First-principles data

- CH3CH_ads → CH3_ads + CH_ads step on the Ru/Si-terminated surface of CsCl-type RuSi(110): optB88-vdW//rev-vdW-DF2 (remark: not checked against measurements) reaction energy at infinite separation of the adsorbed species 0.29 eV
- the reaction SiH2Cl* → SiH2* + Cl* on Cu(111): RPBE//rev-vdW-DF2 (remark: not checked against measurements) reaction energy at infinite separation of the adsorbed species 0.24 eV